Calculated properties

gaseous nPrOH, name: 1-propanol by ωB97X-D3(BJ) -> q_Hirshfeld(CH3 group) 0.01 e, algebraically smallest Hirshfeld charge of an individual CH2 moiety 0.00 e, most positive stockholder (Hirshfeld) charge on a single CH2 moiety 0.06 e, q_Hirshfeld(OH group) -0.06 e
gaseous MeOH, name: methanol by ωB97X-D3(BJ) -> q_Hirshfeld(CH3 group) 0.08 e, q_Hirshfeld(OH group) -0.08 e
gaseous MeNO2⁺, doublet, cation of: nitromethane by ωB97X-D3(BJ) -> q_Hirshfeld(CH3 group) 0.42 e, charge on the N atom from Hirshfeld population analysis (HPA) 0.30 e, lowest Hirshfeld partial charge on any O atom 0.07 e, most positive O net atomic charge by Hirshfeld partitioning 0.21 e, CH3 group Hirshfeld spin population 0.05, Hirshfeld Nα − Nβ for the N atom 0.04
gaseous tfac⁻, singlet, anion of: the neutral radical of the trifluoroacetylacetonato ligand by ωB97X-D3(BJ) -> q_Hirshfeld(CH3 group) -0.02 e, minimum Hirshfeld atomic charge among C atoms with no attached H 0.00 e, most positive Hirshfeld partial charge on any carbon atom not bound to hydrogen 0.19 e, partial charge per O atom (Hirshfeld) -0.36 e, q_Hirshfeld(CH group) -0.19 e, partial charge per F atom (Hirshfeld) -0.11 e